Computed values

With BEEF-vdW, we obtain for a neutral vacancy on the Mo sublattice (v_{Mo}) (site 1 of 2) in TaMo2VS8 (space group Pmm2) (supercell size: 24 atoms, reference: pure elements) (remark: doubtful: it includes the strain energy of another functional's geometry) a formation energy E_f of 4.75 eV.

Calculations on a neutral vacancy on the Cu sublattice (V_{Cu}) in CuF3 (space group P6_322) (Cu-rich case, periodic cell with 24 atoms) with DFT (PBEsol) yield a formation energy E_f of 6.45 eV.

Calculations on a neutral vacancy on the Ag sublattice (V_{Ag}) (next to 4 Ag and 8 Pt) in Ag3Pt5 (space group Cmmm) (Pt-rich case, periodic cell with 32 atoms) with HSE06 hybrid DFT (remark: doubtful: it includes the strain energy of another functional's geometry) yield a formation energy E_f of 1.08 eV.

Calculations on a neutral In vacancy (next to 3 Ga, 2 In and 7 Mg) in Mg4In3Ga2 (space group C2/m) (36-atom cell, from the pure elements) with r²SCAN+SOC (remark: doubtful: it includes the strain energy of another functional's geometry) yield a formation energy E_f of 0.72 eV.

With r2SCAN meta-GGA, we obtain for a neutral vacancy on the N sublattice (V_{N}) (4-fold site) in WYN3 (space group Cmcm) (supercell size: 30 atoms, reference: pure elements) a formation energy E_f of 3.40 eV.

Calculations on a neutral Si antisite on the Sn site (Si_{Sn}) (site 1 of 2) in SnSi6 (space group Cm) (Sn-rich case, periodic cell with 42 atoms) with HSE06 hybrid DFT (remark: doubtful: it includes the strain energy of another functional's geometry) yield a formation energy E_f of -0.89 eV.

With DFT (PBEsol), we obtain for a neutral Cl vacancy in Tl2TiFCl4 (space group P4/mmm) (32-atom cell, from the pure elements) a formation energy E_f of 3.13 eV.

Calculations on a neutral vacancy on the Nb sublattice (V_{Nb}) (site 4 of 5) in RhNb14Ta (space group P4/mmm) (supercell size: 32 atoms, reference: pure elements) with r2SCAN meta-GGA yield a formation energy E_f of 2.25 eV.

Calculations on a neutral O interstitial in In5AlP5As (space group Cm) (36-atom cell, from the pure elements) with DFT-LDA yield a formation energy E_f of -2.59 eV.

Calculations on a neutral vacancy on the Hf sublattice (V_{Hf}) (site 3 of 3) in Hf5ScN5 (space group P-1) (supercell size: 33 atoms, reference: pure elements) with BEEF-vdW (remark: doubtful: it includes the strain energy of another functional's geometry) yield a formation energy E_f of 2.89 eV.

Calculations on a neutral Se antisite on the Br site (Se_{Br}) (site 1 of 2) in Tl2SeBr6 (space group I4/m) (supercell size: 36 atoms, reference: pure elements) with r²SCAN+rVV10 yield a formation energy E_f of 2.06 eV.

Calculations on neutral interstitial H (H_{i}) in Cu3RhMg4 (space group P4/mmm) (supercell size: 32 atoms, reference: pure elements) with r2SCAN meta-GGA yield a formation energy E_f of -0.09 eV.